Simulation summary

- gas-phase reaction CoH(CO)4 → CoH(CO)3 + CO: a collision-limit estimate on CCSD(T)//PBE0-D3(BJ) (remark: not checked against measurements; a large T1 diagnostic) log10 of an upper bound on the high-pressure rate constant in s⁻¹ (200 °C) 0.9, log10 of an upper bound on the high-pressure rate constant in s⁻¹ (300 °C) 4.0, log10 of an upper bound on the high-pressure rate constant in s⁻¹ (400 °C) 6.1
- gas-phase reaction Cu(nacnac)(PF3) → Cu(nacnac) + PF3, nacnac: N,N'-dimethyl-2,4-pentanediiminato: a collision-limit estimate on r²SCAN-D4//PBE0-D3(BJ) (remark: not checked against measurements) log10 of an upper bound on the high-pressure rate constant in s⁻¹ (200 °C) 1.2, log10 of an upper bound on the high-pressure rate constant in s⁻¹ (300 °C) 4.2, log10 of an upper bound on the high-pressure rate constant in s⁻¹ (400 °C) 6.3
- the gas-phase reaction Ca(OiPr)2 → Ca(OiPr) + OiPr: a collision-limit estimate on ωB97M-V//PBE0-D3(BJ) (remark: not checked against measurements) log10 of an upper bound on the high-pressure rate constant in s⁻¹ (200 °C) -26.9, log10 of an upper bound on the high-pressure rate constant in s⁻¹ (300 °C) -18.9, log10 of an upper bound on the high-pressure rate constant in s⁻¹ (400 °C) -13.4
- gas-phase reaction [ZrPh4]2 → 2 ZrPh4: a collision-limit estimate on ωB97M-V//PBE0-D3(BJ) (remark: not checked against measurements) log10 of an upper bound on the high-pressure rate constant in s⁻¹ (200 °C) 11.7
- gas-phase reaction TiFCl3 → TiCl3 + F: a collision-limit estimate on r²SCAN-D4//PBE0-D3(BJ) (remark: not checked against measurements) log10 of an upper bound on the high-pressure rate constant in s⁻¹ (200 °C) -44.6, log10 of an upper bound on the high-pressure rate constant in s⁻¹ (300 °C) -33.8, log10 of an upper bound on the high-pressure rate constant in s⁻¹ (400 °C) -26.3
- gas-phase reaction PH2(SiMe3) → PH2 + SiMe3: a collision-limit estimate on CCSD(T)//PBE0-D3(BJ) (remark: not checked against measurements) log10 of an upper bound on the high-pressure rate constant in s⁻¹ (200 °C) -16.3, log10 of an upper bound on the high-pressure rate constant in s⁻¹ (300 °C) -10.3, log10 of an upper bound on the high-pressure rate constant in s⁻¹ (400 °C) -6.1
- the gas-phase reaction SnH3I → SnH2I + H: a collision-limit estimate on ωB97M-V//PBE0-D3(BJ) (remark: not checked against measurements) log10 of an upper bound on the high-pressure rate constant in s⁻¹ (200 °C) -16.5, log10 of an upper bound on the high-pressure rate constant in s⁻¹ (300 °C) -10.6, log10 of an upper bound on the high-pressure rate constant in s⁻¹ (400 °C) -6.5
- the gas-phase reaction SiPh(OMe)3 → SiPh(OMe)2 + OMe: a collision-limit estimate on PBE0-D3(BJ) (remark: not checked against measurements) log10 of an upper bound on the high-pressure rate constant in s⁻¹ (200 °C) -33.6, log10 of an upper bound on the high-pressure rate constant in s⁻¹ (300 °C) -24.4, log10 of an upper bound on the high-pressure rate constant in s⁻¹ (400 °C) -17.9